Simulation summary

PdSi in Pnma, jump of one host Si atom into a neighboring Si vacancy, 3.45 Å jump with fractional vector 0, -1, 0; DFT-r2SCAN (remark: not checked against measurements; the jump passes through an intermediate minimum); forward hop barrier: 0.90 eV
Rh in Fm-3m, jump of one solute Mn atom into a neighboring Rh vacancy, 2.69 Å jump with fractional vector 0, 0.5, 0.5; DFT-r2SCAN (remark: not checked against measurements); forward hop barrier: 0.95 eV
RhSi in Pnma, migration of a lattice Si atom into a neighboring V_Si site, d = 3.62 Å, Δ(x, y, z) = (0.13, -0.5, -0.5) in fractional coordinates; DFT-r2SCAN (remark: not checked against measurements); forward hop barrier: 1.68 eV
MoSi2 in I4/mmm, migration of a lattice Mo atom into a neighboring V_Mo site, d = 3.2 Å, Δ(x, y, z) = (0, -1, 0) in fractional coordinates; DFT-r2SCAN (remark: not checked against measurements); forward hop barrier: 6.59 eV
Cu in Fm-3m, exchange of a solute Rh atom with a neighboring Cu vacancy, d = 2.53 Å, Δ(x, y, z) = (0, 0.5, 0.5) in fractional coordinates; DFT-r2SCAN (remark: not checked against measurements); forward hop barrier: 1.11 eV
Pt2Si in I4/mmm, migration of a lattice Si atom into a neighboring V_Si site, d = 3.95 Å, Δ(x, y, z) = (-1, 0, 0) in fractional coordinates; DFT-r2SCAN (remark: not checked against measurements; the jump passes through an intermediate minimum); forward hop barrier: 3.03 eV
Ru in P6_3/mmc, exchange of a solute Ni atom with a neighboring Ru vacancy, d = 2.64 Å, Δ(x, y, z) = (0.33, 0.67, 0.5) in fractional coordinates; DFT-PBEsol (remark: not checked against measurements; not relaxed in its magnetic state); forward hop barrier: 1.77 eV
AlZr in Cmcm, migration of a lattice Zr atom into a neighboring V_Zr site, d = 3.37 Å, Δ(x, y, z) = (1, 0, 0) in fractional coordinates; DFT-PBEsol (remark: not checked against measurements); forward hop barrier: 2.36 eV